DFT results

Within PBEsol, In4SbP3 (space group Cm) is found to have a bulk modulus B$_0$ of 58 GPa.
monoclinic SbP$_3$S$_2$Se$_4$ (space group Cm) was studied in r²SCAN+D3(BJ) (remark: doubtful: the gap is so narrow that the bands may be inverted), where its average electron effective mass equals 0.19 m₀.
Within PBEsol, Mg3TaN3 (space group Cmcm) (-2% biaxial strain in the (100) plane) is found to have an average volume per atom of 13 A^3/atom.
Within PET-OMAD-S (machine-learned potential), cubic ZnTi$_3$ (space group Pm$\bar{3}$n) is found to have a lowest zone-center optical phonon frequency (negative if imaginary) of 143.0 1/cm.